Computed values

Crystal	Space group	Functional	Heat of formation [eV atom⁻¹]
C4H3Cl4O4Rb	P-1, triclinic	r2SCAN+rVV10	-0.87
FrPtAtO6	P312	r2SCAN	-0.66
Ta2V4C3S3	C2/c	r2SCAN	-0.86
Li6USe6	R-3m, rhombohedral	r2SCAN+rVV10	-1.26
MgIn4Sn	C2/c, monoclinic	r2SCAN	-0.01
AgAu5Al4	Immm, orthorhombic	r2SCAN	-0.24
K2CdZr(C2O4)4·8H2O	I-4, tetragonal	r2SCAN+rVV10	-1.39
LaRuCu	Imma, orthorhombic	r2SCAN	-0.18
K8AlSb4	Fd-3m, cubic	r2SCAN+rVV10	-0.55
BaLa5S8	I-4, tetragonal	r2SCAN	-2.48
Sr3Mg2In9	Immm, orthorhombic	r2SCAN	-0.44
Cs3Cu2F7	I4/mmm	r2SCAN+U	-2.45
Ta5Ru6Zn	Cmmm	r2SCAN	-0.42
Mg3Ag8	C2/m, monoclinic	r2SCAN	-0.14
C20H12Cd3N14S6	P-1, triclinic	r2SCAN+rVV10	0.06
ErCuSn	P63/mmc, hexagonal	r2SCAN	-0.61